With HSE, we obtain for a Si atom (bonded to 1 F at 1.60 Å and 3 C at 1.83 to 1.86 Å; bonded to the added F; 0.9 Å into the 4H-SiC from the interface) at a Si dangling bond (backed by three C) with added F (charge 0; 0.2 Å into the 4H-SiC from the interface) in a stack of SiO2 on 4H-SiC(11-20) (remark: one small model of the interface) a silicon partial atomic charge (IAO scheme, ground state) of 1.33 e.
Calculations on a Si atom (bonded to 4 Si at 2.34 to 2.35 Å; 2.6 Å from the defect's centre; 8.8 Å into the Si from the interface) at interstitial H (charge -1; 8.9 Å into the Si from the interface) in a stack of SiO2 on Si(001) (model 3) with HSE (remark: one small model of the interface) yield a silicon partial atomic charge (IAO scheme, ground state) of -0.03 e.
Calculations on a Si atom (bonded to 1 H at 1.61 Å, 3 Si at 2.34 to 2.36 Å and 1 Ge at 2.61 Å; bonded to the added H; 4.4 Å into the Si0.75Ge0.25 from the interface) at interstitial H (charge -1; 3.4 Å into the Si0.75Ge0.25 from the interface) in a stack of SiO2 on Si0.75Ge0.25(001) strained to Si with HSE (remark: one small model of the interface; the alloy is an ordered stand-in) yield a silicon partial atomic charge (IAO scheme, ground state) of 0.10 e.
Calculations on a Si atom (bonded to 4 O at 1.58 to 1.66 Å; 2.6 Å into the amorphous SiO2 from the SiO2/HfO2 interface nearest the channel's upper face) in a stack of HfO2/SiO2 on Si(001) (model 2) with HSE (remark: one small model of the interface) yield a silicon partial atomic charge (IAO scheme, ground state) of 1.80 e.